InB₃O₆ in Ibam, #72 by DFT-r2SCAN -> elastic constant (C44) 66.0 GPa, elastic constant (C55) 51.4 GPa, elastic constant (C66) 32.3 GPa
RbOH in P2₁/m, #11 by DFT-HSE06 -> theoretical band gap 4.93 eV
Au₇Ag₅ in C2/m, #12 by DFT-r2SCAN -> states at the Fermi level 0.24 per eV per atom
DyFrTe₄ in P4/nbm, #125 by r²SCAN+rVV10 shifted to the HSE06 gap (remark: 4f levels left out) -> theoretical onset above band gap 1.25 eV, onset of direct absorption at 10 per μm 2.02 eV, direct absorption at 589 nm 11 per μm, efficiency of an ideal solar cell 0.5 μm thick by direct absorption 5.7 %
ZrNiPdAl5 in I4mm by DFT-r2SCAN (remark: metallic, and in good metals electrons carry most of the heat) -> bulk over shear modulus 1.49, longitudinal sound speed 6.77 km/s, transverse sound speed 4.03 km/s, mean sound speed 4.46 km/s, Debye temperature 537 K, minimum lattice thermal conductivity 1.3 W/(m K)
WNbSe₄ in P6̄m2, #187 by r²SCAN+rVV10 (remark: metallic, and in good metals electrons carry most of the heat) -> bulk over shear modulus 1.62, longitudinal sound speed 3.44 km/s, transverse sound speed 2.00 km/s, mean sound speed 2.22 km/s, Debye temperature 238 K, minimum lattice thermal conductivity 0.54 W/(m K)
Ag₃NSeO₃ in R3c, #161 by DFT-r2SCAN -> mean electron mass 0.47 m_e
ScY₃Si₂C in Immm, #71 by DFT-r2SCAN -> energy of formation -0.76 eV/atom
Ba3Sr2LaTe6 in C2/m by r²SCAN+rVV10 -> plasma frequency 2.20 eV, rms Fermi velocity 5.43 ×10⁵ m/s, resistivity times mean free path 56.7 ×10⁻¹⁶ Ω m², lowest plasma frequency 1.88 eV, highest plasma frequency 2.39 eV, resistivity times mean free path along best axis 49.8 ×10⁻¹⁶ Ω m²
BaCaSi4 in Pbam by DFT-r2SCAN -> states at the Fermi level 0.45 per eV per atom
OsSr₃O₆ in P1̄, #2 by DFT-r2SCAN -> mean Bader basin volume (Sr) 16.9 Å³, mean Bader basin volume (Os) 9.9 Å³, mean Bader basin volume (O) 14.4 Å³
TiTlCs₂OF₅ in I4mm, #107 by DFT-r2SCAN -> electrons per atom (filled shells, Ti 3d) 1.9, band centre from the valence band top (filled shells, Ti 3d) -3.14 eV, electrons per atom (filled shells, O 2p) 4.8, band centre from the valence band top (filled shells, O 2p) -1.21 eV, electrons per atom (filled shells, F 2p) 5.7, band centre from the valence band top (filled shells, F 2p) -3.15 eV
double perovskite InNaCs₂F₆ by DFT-r2SCAN -> bulk over shear modulus 1.85, longitudinal sound speed 3.77 km/s, transverse sound speed 2.12 km/s, mean sound speed 2.35 km/s, Debye temperature 270 K, minimum lattice thermal conductivity 0.66 W/(m K)
Ca2Ni3PtSb4 in P-4m2 by DFT-r2SCAN -> colour CIELAB (L*) 71, colour CIELAB (a*) 6, colour CIELAB (b*) 4, colour CIELAB (C*) 7
Ca2PbOsO6 in R3 by DFT-r2SCAN -> resistivity times mean free path along worst axis 68.4 ×10⁻¹⁶ Ω m², spin polarisation of current 100 %
Ta2MoSi6 in C222 by DFT-r2SCAN -> resistivity times mean free path along worst axis 40.3 ×10⁻¹⁶ Ω m²
Hg₃Se₂Br₂ in C2/m, #12 by r²SCAN+rVV10 -> electrons per atom (filled shells, Hg 5d) 9.9, band centre from the valence band top (filled shells, Hg 5d) -6.02 eV, electrons per atom (filled shells, Se 4p) 4.6, band centre from the valence band top (filled shells, Se 4p) -2.36 eV, electrons per atom (filled shells, Br 4p) 5.7, band centre from the valence band top (filled shells, Br 4p) -1.42 eV
Co₂MgBaF₈ in P1̄, #2 by r²SCAN+U -> elastic constant (C45) 6.4 GPa, elastic constant (C46) 3.5 GPa, elastic constant (C56) 6.4 GPa
BiTi₂S in R3m, #160 by DFT-r2SCAN -> colour CIELAB (L*) 77, colour CIELAB (a*) 4, colour CIELAB (b*) 3, colour CIELAB (C*) 5
Fe₁₀ZrLa in Pmmm, #47 by DFT-r2SCAN -> site moments (La) -0.31 μB, site moments (Zr) -0.66 μB
Cs3Cu2Cl5 in Pnma by DFT-HSE06 -> theoretical band gap 4.24 eV
Tl₄CsCl₅ in Immm, #71 by r²SCAN+rVV10 -> energy of formation -1.39 eV/atom
Pd₂CoO₆ in P3̄1m, #162 by r²SCAN+U+rVV10 shifted to the HSE06 gap -> refractive index at 589 nm (across c) 3.63, refractive index at 589 nm (along c) 2.74
SnIn₆Ba in P4/mmm, #123, 119Sn nuclear gamma resonance (NGR) spectrum by DFT-r2SCAN -> isomer shift against CaSnO3 or SnO2 (Sn) 2.25 mm/s, quadrupole splitting (Sn) 0.52 mm/s, field gradient Vzz (Sn) -6.30 ×10²¹ V/m², field gradient's asymmetry (Sn) 0.00